Computed values

Crystal, Symmetry, observed, Functional, Remark, Result
Sc3Co8In, P3m1, -, r²SCAN, -, mean Bader atomic volume of scandium 10.6 Å^3; mean Bader atomic volume of cobalt 14.5 Å^3; mean Bader atomic volume of indium 17.8 Å^3
K2Mn3S4, P2/c, "K2Mn3S4 (orthorhombic): density = 2.83 g/cm³ (single crystal, X-ray)", r²SCAN, -, energy above the convex hull 0.0 meV atom⁻¹; cohesive energy per atom 3.88 eV atom⁻¹; theoretical density 2.92 g/cc
Ba3In2O6, I4/mmm, -, r²SCAN, -, V_zz(In) 4.42 ×10²¹ V/m²; quadrupole asymmetry parameter for indium 0.00; absolute value of the nuclear quadrupole coupling constant of indium 82.5 MHz; highest In NQR frequency 13.7 MHz
BaSrAu2, P4/mmm, -, r²SCAN, -, unscreened Drude plasma energy 4.89 eV; lowest plasmon excitation energy 9.35 eV; −Re(ε)/Im(ε) at a wavelength of 633 nm 0.56; absorptance averaged over the solar spectrum in the opaque limit 43 %; daylight transmittance of a 10 nm film 60 %; width of the energy range where the principal components of Re ε differ in sign 0.00 eV
BaScSe2, R-3m, -, r²SCAN+rVV10, -, imaginary part of the interband dielectric function at 0.5 eV 13; imaginary part of the interband dielectric function at 0.75 eV 5.1; imaginary part of the interband dielectric function at 1 eV 3.2; imaginary part of the interband dielectric function at 1.25 eV 2.6; imaginary part of the interband dielectric function at 1.5 eV 1.9; imaginary part of the interband dielectric function at 2 eV 0.97
LaY3Au2, Pmc2_1, -, r²SCAN, "metallic, and in good metals electrons carry most of the heat", Pugh ratio (K/G) 2.91; longitudinal speed of sound 3.31 km s⁻¹; speed of sound (transverse waves) 1.61 km s⁻¹; v_m 1.81 km s⁻¹; Debye temperature (Θ_D) 178 K; theoretical minimum κ_L 0.40 W/(m K)
RbCoBr3, P63/mmc, -, r²SCAN+U+rVV10, -, m_e* 23.00 m₀
Rb3LuCl6, R-3, -, r²SCAN + spin-orbit coupling, -, valence-band spin-splitting energy 0.00 meV; valence-band spin-splitting coefficient α 0.00 eV Å; CB spin splitting 0.00 meV; coefficient α of the linear-in-k spin splitting in the conduction band 0.00 eV Å
La2Ir3AuGa4, P-4m2, -, r²SCAN, "metallic, and in good metals electrons carry most of the heat", Pugh ratio (K/G) 5.81; longitudinal speed of sound 3.77 km s⁻¹; speed of sound (transverse waves) 1.41 km s⁻¹; v_m 1.60 km s⁻¹; Debye temperature (Θ_D) 178 K; theoretical minimum κ_L 0.51 W/(m K)
Sr8Ag2Ga, Cm, -, r²SCAN, -, m(Ga) 0.13 Bohr magnetons
Hf5ZrRu6, Cmmm, -, r²SCAN, -, imaginary part of the interband dielectric function at 0.5 eV 22; imaginary part of the interband dielectric function at 0.75 eV 36; imaginary part of the interband dielectric function at 1 eV 26; imaginary part of the interband dielectric function at 1.25 eV 23; imaginary part of the interband dielectric function at 1.5 eV 21; imaginary part of the interband dielectric function at 2 eV 23
C10H24AlN3, P-1, -, r²SCAN+rVV10, -, volume per atom 7.7 A^3/atom
Nb3B3C, Cmcm, -, r²SCAN, -, ε′(633 nm) -0.45; ε_2 at 633 nm 27
CaLaNS, R3m, -, r²SCAN, -, elastic stiffness C11 136 GPa; elastic stiffness C12 71.6 GPa; elastic stiffness C13 49.4 GPa; elastic stiffness C33 146 GPa; elastic stiffness C44 46.8 GPa; elastic stiffness C14 -8.1 GPa
La3Y2Mg, P4/mmm, -, r²SCAN, -, calculated bandgap energy 0.00 eV
WFe2Ni, I-4m2, -, r²SCAN, -, ΔE_f 0.14 eV atom⁻¹